Computed values

r2SCAN run on orthorhombic iron nickel germanide (Fe5Ni6Ge) in Immm finished: shear elastic modulus = 79 GPa, Young's modulus (Y) = 208 GPa
RPBE run on La3Zn11 in Immm (remark: −1.04 eV on another face) finished: ΔE_N (RPBE) = -0.76 eV
r2SCAN+D4 run on rhombohedral Hf2PSe2 in R-3m finished: net spin moment = 0.00 μ_B/atom
PBEsol run on tetragonal titanium silicide (Ti5Si4) in P4_12_12, point defect He_{i} finished: interstitial helium binding energy = -2.57 eV, volume occupied by a single inserted He atom = 4.7 Å³, change in total magnetic moment of the cell on adding one He atom = 0.00 μ_B
r2SCAN run on double perovskite strontium aluminum tantalate finished: energy of the self-trapped electron level below the conduction band edge = 1.37 eV, E_ST (electron) = 0.38 eV
r2SCAN run on P2O5 in Fdd2 finished: mass density = 2.66 g/cm3, energy above the convex hull of competing phases = 7 meV atom⁻¹, cohesive energy = 5.11 eV per atom; vs observed: density = 2900 kg/m³ (three-dimensional framework form); P4O10 (phase not stated): cohesive energy = 1612.8 kcal/mol (crystalline, atomization enthalpy at 298 K, thermochemical enthalpies)
r2SCAN run on hexagonal platinum telluride (Pt2Te) in P6_3/mmc, (11-22) surface finished: specific surface energy = 0.81 J/m²
HSE06 run on tetragonal strontium fluoride iodide in P4/nmm finished: theoretical VBM–CBM gap = 5.53 eV
r2SCAN+rVV10 run on tetragonal indium bismuth telluride (In5Bi2Te) in I4/mcm, (100) surface finished: specific surface energy = 0.45 J/m²
r2SCAN run on tetragonal manganese gallium germanide (MnGaGe) in P4/nmm finished: maximum local moment m_max = 3.42 μ_B, magnetization = 0.00 T, absolute DOS spin polarization at E_F = 0.00 %, magnetic energy difference ΔE = E_other − E_FM (lowest-energy other order) = -18 meV per magnetic atom; vs observed: ordered moment = 1.66 μB (Cu2Sb type, for Mn, M(I) site), saturation magnetisation = 0.417 T (293 K)
r2SCAN+rVV10 run on Cs4BaCl6 in R-3c, (12-32) surface finished: specific surface energy = 0.26 J/m²
r2SCAN+rVV10 run on CsCl-type ScCu finished: shear elastic modulus = 46 GPa, Young's modulus (Y) = 119 GPa
r2SCAN run on trigonal copper scandium indium oxide (Cu18Sc17InO36) in P-3m1, (10-10) surface finished: specific surface energy = 0.92 J/m²
r2SCAN+rVV10 run on monoclinic rhodium triiodide in C2/m finished: net spin moment = 0.00 μ_B/atom
r2SCAN run on Th6Mn23-type Y6Fe23 finished: formation enthalpy = -0.02 eV per atom
r2SCAN+rVV10 run on monoclinic yttrium telluride (Y3Te4) in C2/m finished: net spin moment = 0.00 μ_B/atom
r2SCAN run on hexagonal intermetallic Hf7Ta in P-6m2, non-spin-polarized finished: mass density = 13.69 g/cm3, cohesive energy = 6.54 eV per atom, density of states at the Fermi level = 0.907 per eV per atom
r2SCAN+rVV10 run on triclinic Bi8Ge7TcTe20 in P1 finished: maximum local moment m_max = 3.34 μ_B, magnetization = 0.00 T, magnetic energy difference ΔE = E_other − E_FM (lowest-energy other order) = -12 meV per magnetic atom
r2SCAN run on 2H-AgInO2 in P63/mmc finished: net spin moment = 0.00 μ_B/atom
r2SCAN run on cubic intermetallic CrAl7 in Fm-3m finished: maximum local moment m_max = 3.24 μ_B, magnetization = 0.33 T, absolute DOS spin polarization at E_F = 12 %, magnetic energy difference ΔE = E_other − E_FM (lowest-energy other order) = 197 meV per magnetic atom
r2SCAN+rVV10 run on tetragonal strontium lanthanum selenide (SrLa5Se8) in I-4 finished: elongation of the equilibrium morphology = 1, Wulff shape flatness = 1.01, area-averaged γ of the equilibrium crystal shape (ECS) = 0.81 J/m², E_f of a 5 nm nanoparticle = -2.186 eV per atom, sphericity of the equilibrium crystal shape = 0.97, area fraction of {001} facets in the Wulff shape = 5.5 %
r2SCAN0 run on orthorhombic barium strontium lutetium oxide (Ba24Sr11LuO36) in Pmmm finished: net spin moment = 0.00 μ_B/atom
RPA, on RPBE's structures run on Ru2BeSi in Fm-3m, (110) surface finished: adsorption energy of CO in the random phase approximation = -1.63 eV
r2SCAN run on Cu2BeGeS4 in I-4, neutral Cu vacancy, Cu-rich finished: defect formation energy = 0.66 eV
r2SCAN run on tetragonal intermetallic LiMgAg3(110) surface in P4/mmm, slab: large finished: oxygen adsorption energy calculated with the r²SCAN functional = -0.559 eV, adsorption energy of OOH calculated with the r²SCAN functional = 2.10 eV, ΔE(O*) − ΔE(OOH*) computed with r2SCAN = -2.66 eV
r2SCAN run on monoclinic Ti2Si2O7 in C2/m, neutral point defect V_{O}, O-rich finished: defect formation energy = 5.30 eV
r2SCAN run on rhombohedral titanium platinum carbide (Ti3PtC) in R-3c finished: net spin moment = 0.00 μ_B/atom
HSE06, as a correction to r2SCAN+rVV10 run on monoclinic sodium magnesium fluoride (Na2Mg3F8) in C2/m, (100) surface, atoms: as cut finished: HSE06 depth of the valence band maximum below the vacuum level = 7.19 eV, E_vac − E_C (HSE06) = -1.96 eV
r2SCAN run on Mg2InSbN4 in Pc finished: hydrogenic donor binding energy = 31.8 meV, effective Bohr radius of a hydrogenic donor = 23.9 Å, effective static dielectric constant seen by a point charge = 9.5
r2SCAN run on cubic intermetallic Li2RhGa in F-43m finished: net spin moment = 0.00 μ_B/atom
r2SCAN run on orthorhombic intermetallic Ca3Cu4 in Cmcm finished: cell volume per atom = 20.9 Å³/atom
r2SCAN run on Mg3Ga2Ge3 in Pnma, (100) surface finished: specific surface energy = 0.74 J/m²